orthorhombic Ag5PdSn2 intermetallic [Pmm2, orthorhombic] by DFT (LDA) => electronic DOS in a window of about ±0.2 eV centered on the Fermi energy 0.275 states/eV per atom
monoclinic palladium platinum telluride PdPt3Te4 [Cm, monoclinic], (010) biaxial strain, ε = +1% by PBE+D3(BJ) => electronic DOS in a window of about ±0.2 eV centered on the Fermi energy 0.514 states/eV per atom, strain energy per atom 1.390 meV/atom, mean in-plane stress σ∥ (positive = tensile) 0.949 GPa
NaSr2NbS6 [Fm-3m] by PW91 (remark: doubtful: it includes the strain energy of another functional's geometry) => ΔEf -1.21 eV atom⁻¹
orthorhombic Ba2Hf2SiCl5 [Immm, orthorhombic] by PET-OMAD-S (machine-learned potential) => mean atomic volume 25.3 Å³ per atom